Calculated properties

With r²SCAN+rVV10, we obtain for a surface Ru atom (bonded to 9 Ru, and to N of the adsorbate; 1.1 Å below the adsorbate-free surface's top heavy atom) beside reacted SiH3(NEt2) (split into C4H11NSi (on O and Ru) and 2 × H (on Ru)) on (2×2)-O_hcp/Ru(0001) at θ_O = 0.25 (at a coverage of 0.99/nm²) (remark: other products may be lower) a shortest bond length Ru-Ru of 2.59 Å, a longest bond length Ru-Ru of 2.80 Å and a bond length Ru-N (to the adsorbate) of 2.24 Å.